[HSE06 on r2SCAN geometries] 4H-SiC (P63mc) with Be on 1.56% of the C sites (7.6×10²⁰ cm⁻³), periodic array of neutral dopants, site beside 4 Si (quasi-cubic), at the undoped r2SCAN lattice, site symmetry 3m, no spin-orbit coupling (remark: not checked against measurements; another form is close in energy, and other methods may prefer it; the valence band edge is ill-defined): calculated mean energy of the second-lowest minority-spin Be p level in the gap (above the valence band edge) = 2.11 eV, calculated bottom of the second-lowest minority-spin Be p level in the gap (above the valence band edge) = 2.07 eV, calculated top of the second-lowest minority-spin Be p level in the gap (above the valence band edge) = 2.18 eV, filling of the second-lowest minority-spin Be p level in the gap = 0.0 %, share on Be of the second-lowest minority-spin Be p level in the gap = 25 %